At the derived from G₀W₀@HSE06 level, orthorhombic Ta2O5 (tantalum pentoxide) (Pnma) (start: HSE06) shows a band gap increase from HSE06 to G0W0 of 1.04 eV.
According to the RPA on formation and cohesion (on r²SCAN's orbitals), orthorhombic BaO3Zn2 (Immm) has a random-phase-approximation (RPA) formation energy of -2.11 eV per atom and a RPA cohesive energy of 4.01 eV per atom.
At the r2SCAN level, the rhombohedral CdMgO6Ti2 (10-14) surface (R3) shows a surface energy σ of 1.03 J/m^2.
According to r2SCAN, ilmenite-type zinc metatitanate has a r2SCAN electronic dielectric constant of 5.32.
According to r2SCAN, monoclinic O13P4Y2 (C2/c) has a shear modulus μ of 39 GPa and a Young's modulus of 96 GPa.
According to r2SCAN, CuCdF4 (I4/mcm) has a ΔHf of -2.17 eV per atom.
According to diffusion Monte Carlo on cohesion (with LDA's fixed nodes, against r²SCAN+rVV10), monoclinic B2BaS4 (Cc) has a cohesive energy correction ΔE_coh from diffusion quantum Monte Carlo of -0.23 eV per atom.
At the r2SCAN level, trigonal Ba2Fe3LaO9 (P-3m1) shows a ΔHf of -2.43 eV per atom.
According to r²SCAN+rVV10, rhombohedral MgSnF6 (magnesium hexafluorostannate) (R-3) has a ΔHf of -3.21 eV per atom.
According to derived from HSE06 under pressure (with r²SCAN's cells and pressures), cubic calcium titanate (Pm-3m) has a decrease in the HSE06 gap difference (minimum direct minus fundamental) at 1% larger cell volume of -3.7 meV.
According to r2SCAN, the orthorhombic Mg2Sn6Zn3 (041) surface (Cmcm) (remark: perhaps lowered by a distortion) has a surface energy σ of 0.45 J/m^2.
At the r²SCANh level, ScInS3 (Fddd) shows a net magnetization of 0.00 μB per atom.
At the r²SCAN+rVV10 level, Y2PbTe (R-3m) shows a shear modulus μ of 34 GPa and a Young's modulus of 86 GPa.
According to r2SCAN, Ba4B2ON4 (Cmce) has a shear modulus μ of 18 GPa and a Young's modulus of 49 GPa.
At the r2SCAN level, rhombohedral Cu3S8Ti3 (R-3m) shows a calculated bandgap energy of 0.00 eV.
At the r²SCAN+rVV10 level, orthorhombic InN4PZn2 (Pmn2_1) shows a volume per atom of 11.4 Å^3/atom.